{"compound": "As vacancy in the interfacial region of pseudomorphic In0.5Ga0.5P on GaAs(001)", "system": "in GaAs, 4.9 Å from interface 1, bonded to 4 Ga atoms", "method": "HSE", "remark": "one site in one model; a metastable level; this method missed its lab check", "vertical transition level relative to the valence band maximum of GaAs, q = +1 → 0 [eV]": 1.17, "E_relax after vertical transition (+1 → 0) [eV]": 0.41, "vertical transition level relative to the valence band maximum of GaAs, q = 0 → +1 [eV]": 0.36, "E_relax after vertical transition (0 → +1) [eV]": 0.39, "offset ΔQ of the potential energy minima in the configuration coordinate diagram, +1/0 [amu^½ Å]": 6.3}
{"compound": "O vacancy near the HfO2/Ga-terminated GaAs(001) interface", "system": "0.4 Å into the amorphous HfO2 from interface 2, the lower cation-terminated (001) face of GaAs against HfO2, at a site bonded to 2 Ga + 1 Hf", "method": "HSE", "remark": "one site in one model; one charge is only metastable; this method missed its lab check; includes rebonding", "vertical transition level relative to the valence band maximum of GaAs, q = -2 → -1 [eV]": 0.60, "E_relax after vertical transition (-2 → -1) [eV]": 1.01, "offset ΔQ of the potential energy minima in the configuration coordinate diagram, -1/-2 [amu^½ Å]": 15.2}